First-principles data

| Formula | Space group | System | Functional | Remark | Activation energy for Ni-vacancy-mediated diffusion at equilibrium under Ni-rich conditions, referenced to the most stable site [eV] | Equilibrium activation energy Q for diffusion via Ni vacancies in the Si-rich limit, measured from its lowest-energy site [eV] |
|---|---|---|---|---|---|---|
| Ni$_3$Si | Pm$\bar{3}$m, No. 221 | Zr impurity, Δμ$_i$ ≤ 0 and vacancy E$_f$ ≥ 0 as the only bounds on the rich limits, no limits from other compounds | PBEsol on r2SCAN geometries | the same calculation in r2SCAN missed its lab check | 4.57 | 1.66 |